First-principles data

| formula | case | method | DOS within ~0.2 eV of E_F [states/eV per atom] |
|---|---|---|---|
| Ni₃S₂ | slab cut parallel to the (101̄1) plane, ≈12-Å-thick layer | PBE | 0.537 |